substrate-free HfO2 film with a thickness of 5 cation layers, cut parallel to the (111) plane of the polar Pca21 crystal, polar axis c, with 2 H2O taken up on each face per 45 Å² cell; PBEsol on r²SCAN+rVV10 geometries (remark: the same calculation in r2SCAN+rVV10 missed its lab check; includes the effect of the field from its faces' net charge); E_ads per H2O on the clean slab (negative if exothermic): -1.388 eV
freestanding Hf0.5Zr0.5O2 membrane with (001) faces and 2 cation layers, derived from the tetragonal P42/nmc polymorph, indexed on a 3.6 × 3.6 × 5.2 Å cell, Hf and Zr in alternate planes, with 2 × (O replaced by 2 F) on each face per 26 Å² cell; PBEsol on r²SCAN+rVV10 geometries (remark: not checked against measurements; the film left that phase as it relaxed, and what it became depends on the search; the bare film was held to its symmetry); substitution energy per O replaced with 2 F, relative to the clean slab, with HF as reactant and H2O as by-product (negative if exothermic): -2.035 eV
a free-standing (011) film of 4 cation layers cut from polar orthorhombic (Pca21) ZrO2, polar axis c, 1×2 cell, with 1 × (O²⁻ added on the positive face and O²⁻ taken off on the negative face) per 76 Å² cell, faces named by its polarization as cut; r²SCAN on r²SCAN+rVV10 geometries (remark: not checked against measurements; the film left that phase as it relaxed, and what it became depends on the search; rough, as the bare film leaves this phase); reaction energy ΔEr for placing charges on the bare slab's two surfaces (per pair, exothermic if negative): 2.282 eV